Computed values

We ran rev-vdW-DF2 on the band of the Si-O stretch of OH bonded to Si (mixed with the motion of the slab's own bonds; bend of OH bonded to Si; one mode per cell) at the reacting site before the step O-HfCl3* + N2H4 → O-HfCl2(NHNH2)* + HCl (earlier: HfCl4 binds at O-H and loses Cl as HCl) on α-cristobalite SiO2(101) with 4.9 single silanols per nm² (1.6 nm² cell) (remark: such values missed their lab check in r2SCAN+rVV10) and found that its harm. freq. is 946 cm^-1.
We ran scalar-relativistic ωB97M-V on the Li–Cd pair (neutral atoms, isolated) (lowest state found, impact parameter b = 0, vs. Ecm) (remark: not checked against measurements) and found that its distance of closest approach at 1 eV is 2.028 Å, its distance of closest approach at 3 eV is 1.698 Å, its distance of closest approach at 10 eV is 1.314 Å, its distance of closest approach at 30 eV is 1.016 Å, its distance of closest approach at 100 eV is 0.741 Å and its distance of closest approach at 300 eV is 0.513 Å.